First-principles data

Q: What does DFT-PBEsol give for a Mo adatom on V(110)?
A: The distance to the nearest V atom (at its lowest site) is 2.24 Å, the height above the clean surface's outermost atom (at its lowest site) is 1.57 Å, the Bader charge (at its lowest site) is -0.47 e and the magnitude of its Hirshfeld spin moment (at its lowest site) is 0.00 μB.